Compound  System  Method  Remark  Result
hydroxylated monoclinic HfO2(-111), with 2.3 terminal OH and 2.3 bridging OH per nm²  reaction [C4H9S]* + HfCl4 → Cl* + [C4H9S]HfCl3 at a full inhibitor layer of butanethiol (bound by BuSH + OH* → C4H9S* + H2O; 3.8 per nm²), less one molecule per cell,, 1.31 nm² cell, gas at 10 Pa  transition-state theory on HSE06-D3(BJ)//r²SCAN+rVV10  not checked against measurements; no saddle was found; the adsorbed product is only the whole precursor, with a bridging ligand; the products lie above the transition state; with estimated vibrations  log10 of the net rate per site in s⁻¹ at 150 °C, ignoring competing reactions -14.3; log10 of the net rate per site in s⁻¹ at 250 °C, ignoring competing reactions -7.6; log10 of the net rate per site in s⁻¹ at 350 °C, ignoring competing reactions -3.0
bare TiN(100)  reaction [C5H7O2]* + MoF6 → F* + [C5H7O2]MoF5* at a full inhibitor layer of acetylacetone (enol) (bound by Hacac → C5H7O2* + ½ H2; 3.4 per nm²), 1.78 nm² cell, gas at 10 Pa  transition-state theory on optB88-vdW//r²SCAN+rVV10  not checked against measurements; each molecule is taken to wait as the bound ion; from a constrained structure, not a true saddle; its electronic state is in doubt; the adsorbed precursor is ionized, so this holds only at about one per cell; the final products' energy is unknown; with estimated vibrations  log10 of the net rate per site in s⁻¹ at 250 °C, ignoring competing reactions -19.1; log10 of the net rate per site in s⁻¹ at 400 °C, ignoring competing reactions -12.4; log10 of the net rate per site in s⁻¹ at 550 °C, ignoring competing reactions -8.5
amorphous SiO2 after drying, with exposed, strained Si and a free OH coverage of 1.4 per nm²  reaction Mo(PhEt)2 → Mo(PhEt)* + PhEt (with further changes of bonds; Mo(PhEt)2 = bis(ethylbenzene)molybdenum), 1.45 nm² slab cell, gas phase at 10 Pa  transition-state theory on r²SCAN+rVV10  this method missed its lab check on sticking probabilities; a lower path may exist; a spin crossing wasn't calculated; one patch of a glass that a learned potential made; other bonds change too; the path was followed in a higher electronic state; the saddle may be that of another motion; the slab has a lower form  log10 of the net rate per site in s⁻¹ at 150 °C, ignoring competing reactions -3.9; log10 of the net rate per site in s⁻¹ at 250 °C, ignoring competing reactions -3.4; log10 of the net rate per site in s⁻¹ at 350 °C, ignoring competing reactions -3.1; log10 of the net rate per site in s⁻¹ at 450 °C, ignoring competing reactions -2.8
bare Cu(110) surface  reaction MoO2Cl2 → MoO2Cl* + Cl* at a full inhibitor layer of aniline (bound by aniline → C6H6N* + ½ H2; 3.7 per nm²), less one molecule per cell,, 1.08 nm² slab cell, gas phase at 10 Pa  transition-state theory on r²SCAN+rVV10  not checked against measurements; an upper limit; with estimated vibrations  log10 of the net rate per site in s⁻¹ at 250 °C, ignoring competing reactions 4.2; log10 of the net rate per site in s⁻¹ at 400 °C, ignoring competing reactions 4.2; log10 of the net rate per site in s⁻¹ at 550 °C, ignoring competing reactions 4.1